Relaxed structures from a DFT study of the aqueous half-reaction [NiCl4(H2O)2]⁻ + e⁻ ⇌ [NiCl4(H2O)2]²⁻

They can include metastable forms and fragments. Learned potentials proposed many of the starting structures.

A dissolved species (4 Cl, 4 H, 1 Ni and 2 O atoms, charge -1, doublet), relaxed in B3LYP-D4 in a continuum of water:
11
pbc="F F F"
Ni -0.002 -0.112 -0.094
Cl -2.023 -0.831 0.68
Cl 0.029 -1.819 -1.598
Cl -0.041 1.611 1.41
Cl 2.027 0.598 -0.853
O 0.967 -1.364 1.407
O -0.978 1.177 -1.556
H -0.307 1.412 -2.22
H 0.263 -1.913 1.793
H 1.236 -0.773 2.13
H -1.171 2.013 -1.1

A dissolved species (4 Cl, 2 H, 1 Ni and 1 O atoms, charge -1, doublet), relaxed in B3LYP-D4 in a continuum of water:
8
pbc="F F F"
Ni 0.209 0.462 0.581
Cl 2.204 -0.379 1.188
Cl -1.743 1.554 0.315
Cl -0.797 -0.957 2.012
Cl 1.258 2.117 -0.52
O -0.037 -0.757 -1.091
H -0.354 -1.636 -0.821
H -0.739 -0.404 -1.664

A dissolved species (4 Cl, 2 H, 1 Ni and 1 O atoms, charge -1, doublet), relaxed in B3LYP-D4 in a continuum of water:
8
pbc="F F F"
Ni -0.49 -0.5 -0.326
Cl -0.37 0.446 -2.362
Cl -0.757 -1.658 1.585
Cl 1.285 -1.789 -0.838
Cl -2.55 0.369 -0.065
O 0.573 1.033 0.598
H 1.038 0.714 1.39
H 1.27 1.385 0.018

A dissolved species (4 Cl, 2 H, 1 Ni and 1 O atoms, charge -1, doublet), relaxed in B3LYP-D4 in a continuum of water:
8
pbc="F F F"
Ni -0.451 0.286 -0.353
Cl -0.527 -2.024 -0.724
Cl -1.825 0.342 1.402
Cl 1.097 0.77 -1.884
Cl -2.049 1.053 -1.674
O 1.054 0.174 0.967
H 1.861 -0.183 0.555
H 0.841 -0.418 1.711

A dissolved species (4 Cl, 4 H, 1 Ni and 2 O atoms, charge -1, doublet), relaxed in B3LYP-D4 in a continuum of water:
11
pbc="F F F"
Ni -0.065 -0.061 -0.712
Cl -0.519 -2.189 -0.127
Cl 1.065 -0.746 -2.566
Cl 0.522 2.072 -1.085
Cl -2.236 0.267 -1.703
O 1.755 -0.231 0.539
O -0.966 0.55 1.076
H 1.623 -0.931 1.2
H -1.807 0.941 0.772
H -1.231 -0.258 1.55
H 1.86 0.586 1.055

A dissolved species (4 Cl, 2 H, 1 Ni and 1 O atoms, charge -1, doublet), relaxed in B3LYP-D4 in a continuum of water:
8
pbc="F F F"
Ni -0.561 0.294 -0.098
Cl -1.513 -1.679 -0.523
Cl 0.739 0.428 -2.038
Cl 0.227 2.13 0.894
Cl -2.42 1.349 -0.657
O 0.826 -0.724 0.932
H 1.04 -1.57 0.5
H 1.663 -0.228 0.99

A dissolved species (4 Cl, 2 H, 1 Ni and 1 O atoms, charge -1, doublet), relaxed in B3LYP-D4 in a continuum of water:
8
pbc="F F F"
Ni -0.466 -0.335 -0.145
Cl 0.73 -1.352 -1.876
Cl -1.248 1.408 -1.297
Cl -2.43 -1.35 -0.278
Cl 0.167 -1.702 1.499
O 1.069 0.856 0.405
H 1.349 0.676 1.321
H 0.828 1.799 0.37

A dissolved species (4 Cl, 4 H, 1 Ni and 2 O atoms, charge -1, doublet), relaxed in B3LYP-D4 in a continuum of water:
11
pbc="F F F"
Ni 0.552 -0.358 -0.508
Cl -1.062 -1.825 -1.026
Cl 2.107 -2.065 -0.139
Cl 1.05 0.024 -2.764
Cl 1.997 1.219 0.169
O -0.955 1.191 -0.599
O -0.09 -0.522 1.555
H -0.761 1.879 0.059
H -1.819 0.829 -0.341
H -1.044 -0.703 1.591
H 0.024 0.332 2.004

A dissolved species (4 Cl and 1 Ni atoms, charge -1, quartet), relaxed in B3LYP-D4 in a continuum of water:
5
pbc="F F F"
Ni 0 0 0
Cl -1.517 -0.771 -1.386
Cl 0.855 -1.665 1.145
Cl 1.587 1.002 -1.137
Cl -0.925 1.434 1.378

A dissolved species (4 Cl, 4 H, 1 Ni and 2 O atoms, charge -1, quartet), relaxed in B3LYP-D4 in a continuum of water:
11
pbc="F F F"
Ni -0.021 0.019 -0.061
Cl 0.214 -0.707 -2.471
Cl -1.218 1.424 -1.796
Cl -0.682 1.27 1.831
Cl 1.297 -1.703 0.88
O -1.749 -1.193 0.137
O 1.704 1.234 -0.268
H 2.462 0.668 -0.037
H -1.432 -2.064 0.432
H 1.657 1.888 0.451
H -2.232 -0.835 0.902

A dissolved species with 12 outer waters (4 Cl, 28 H, 1 Ni and 14 O atoms, charge -1, doublet), relaxed in B3LYP-D4 in a continuum of water:
47
pbc="F F F"
Ni 0.045 1.095 1.466
Cl -2.217 1.26 1.576
Cl -0.165 -1.05 0.667
Cl 0.217 3.203 2.306
Cl 2.33 0.93 1.439
O 0.065 0.278 3.495
O 0.019 1.835 -0.554
H 0.904 1.812 -1.001
H 0.412 -0.659 3.535
H -0.858 0.229 3.791
H -0.288 2.78 -0.573
O 2.819 -3.342 -0.762
H 2.415 -2.612 -1.288
H 2.183 -4.071 -0.819
O 1.085 -2.211 3.707
H 0.388 -2.844 3.479
H 1.757 -2.303 2.984
O 3.034 -2.177 1.773
H 2.917 -2.64 0.91
H 2.836 -1.24 1.574
O -1.105 4.293 -0.574
H -1.953 3.989 -0.983
H -1.265 4.317 0.384
O 2.397 1.553 -1.87
H 2.239 0.58 -1.963
H 3.021 1.621 -1.13
O -1.847 0.878 -2.339
H -2.352 0.17 -1.882
H -1.156 1.143 -1.683
O -1.969 -3.141 -2.759
H -2.357 -2.577 -2.05
H -1.463 -3.821 -2.287
O 1.664 -1.096 -1.918
H 0.984 -1.141 -2.641
H 1.124 -0.998 -1.105
O -3.28 3.192 -1.853
H -2.83 2.351 -2.116
H -3.498 3.635 -2.687
O -0.357 -1.084 -3.749
H -0.857 -0.329 -3.363
H -0.885 -1.87 -3.477
O -2.899 -1.29 -0.919
H -3.749 -1.297 -0.453
H -2.216 -1.17 -0.225
O 1.664 1.66 5.338
H 1.95 0.946 5.926
H 1.1 1.212 4.668

A dissolved species with 12 outer waters (4 Cl, 28 H, 1 Ni and 14 O atoms, charge -1, doublet), relaxed in B3LYP-D4 in a continuum of water:
47
pbc="F F F"
Ni -0.562 -0.328 -0.547
Cl -2.744 -1.02 -0.587
Cl -0.045 -2.046 -1.943
Cl -1.104 1.377 0.88
Cl 1.64 0.327 -0.544
O -0.158 -1.576 1.191
O -0.868 0.927 -2.271
H -0.571 1.869 -2.148
H -0.955 -1.789 1.746
H 0.433 -1.067 1.794
H -1.829 1.014 -2.489
O 1.504 -3.848 1.129
H 0.849 -3.115 1.088
H 1.993 -3.773 0.278
O 1.59 3.51 -0.032
H 1.176 3.733 0.816
H 1.591 2.531 -0.053
O -3.556 1.413 -2.656
H -3.481 2.184 -2.048
H -3.845 0.685 -2.081
O -3.928 -0.091 2.24
H -3.544 0.739 2.563
H -3.607 -0.159 1.317
O -2.226 -2.199 2.836
H -2.865 -1.45 2.774
H -1.912 -2.192 3.753
O -2.865 3.418 -0.869
H -2.462 2.825 -0.2
H -3.438 4.022 -0.372
O -0.301 3.578 -2.075
H 0.344 3.67 -1.336
H -1.173 3.781 -1.68
O 3.376 -2.338 2.541
H 2.726 -2.952 2.122
H 2.85 -1.529 2.713
O 2.88 -3.251 -1.246
H 3.524 -2.642 -0.811
H 2.135 -2.685 -1.526
O 4.667 -1.695 0.201
H 4.48 -0.759 0.034
H 4.252 -1.881 1.083
O 1.694 -0.098 2.648
H 1.878 0.466 1.874
H 1.413 0.506 3.353
O 0.527 0.301 -4.609
H 0.038 0.46 -3.769
H 0.477 1.146 -5.079

A dissolved species with 12 outer waters (4 Cl, 24 H, 1 Ni and 12 O atoms, charge -1, quartet), relaxed in B3LYP-D4 in a continuum of water:
41
pbc="F F F"
Ni -4.786 1.033 -1.401
Cl -6.906 1.412 -1.835
Cl -3.919 -0.187 -3.011
Cl -3.726 2.956 -1.297
Cl -4.596 -0.037 0.487
O -2.654 2.74 1.867
H -2.202 3.58 2.043
H -3.067 2.866 0.994
O 0.22 2.463 -2.012
H -0.395 3.213 -2.02
H 0.673 2.513 -1.136
O 1.383 2.189 0.47
H 0.606 1.723 0.888
H 1.609 2.922 1.061
O 5.271 -2.457 2.135
H 5.491 -1.772 1.456
H 5.434 -3.306 1.696
O 1.19 -1.617 -1.286
H 0.382 -1.061 -1.375
H 1.845 -1.027 -0.844
O -0.752 0.771 1.313
H -0.974 0.463 0.405
H -1.443 1.437 1.531
O 0.847 -3.288 0.848
H 0.932 -2.741 0.024
H 1.167 -4.169 0.602
O 2.964 -0.06 0.206
H 2.498 0.8 0.327
H 2.783 -0.577 1.032
O 5.661 -0.457 0.266
H 6.121 0.307 0.645
H 4.711 -0.184 0.204
O 2.583 -1.722 2.36
H 3.492 -2.097 2.325
H 2.006 -2.37 1.892
O -0.995 0.09 -1.382
H -1.814 -0.071 -1.88
H -0.642 0.954 -1.712
O -7.322 -1.971 -1.9
H -7.257 -1 -1.893
H -6.417 -2.263 -2.091

A dissolved species with 12 outer waters (4 Cl, 24 H, 1 Ni and 12 O atoms, charge -1, quartet), relaxed in B3LYP-D4 in a continuum of water:
41
pbc="F F F"
Ni 3.851 -0.077 3.735
Cl 2.807 1.526 2.685
Cl 2.426 -1.658 4.305
Cl 5.383 -0.952 2.416
Cl 4.809 0.711 5.535
O 0.013 1.708 -0.586
H -0.325 1.584 0.337
H 0.262 2.641 -0.657
O -4.194 2.039 -0.752
H -4.014 1.48 0.048
H -4 2.947 -0.475
O 0.525 -1.322 1.599
H 1.109 -1.016 0.857
H 1.118 -1.508 2.348
O 0.789 -2.364 -2.225
H 1.501 -2.973 -2.473
H 1.233 -1.642 -1.714
O -3.572 0.271 1.25
H -2.676 0.542 1.552
H -3.39 -0.45 0.598
O -0.93 0.955 1.865
H -0.676 1.445 2.661
H -0.402 0.114 1.885
O -0.828 -3.11 -0.086
H -0.383 -2.594 0.621
H -0.255 -2.959 -0.874
O 1.786 -0.393 -0.622
H 1.263 0.44 -0.687
H 2.738 -0.131 -0.601
O -2.114 0.819 -2.123
H -2.866 1.325 -1.733
H -1.326 1.144 -1.627
O -1.793 1.193 -4.827
H -2.018 2.117 -5.011
H -1.919 1.094 -3.852
O 4.466 0.244 -0.535
H 4.602 1.205 -0.559
H 4.778 -0.024 0.349
O -2.974 -1.506 -0.776
H -2.21 -2.084 -0.531
H -2.592 -0.782 -1.32
